Calculated properties

Compound & Symmetry & Case & Functional & Result \\
\hline
In3GaP2As2 & Cm & +1% biaxial strain in the (001) plane & PBE & longest Ga bond length in the first coordination shell 2.511 Å; lattice strain Δd/d_0 of the (001) planes -0.903 % \\
Al₂TaNbO₈ & Cm & - & PBE & shortest O–X distance (X in the first shell) 1.801 Å; longest O bond length in the first coordination shell 2.198 Å \\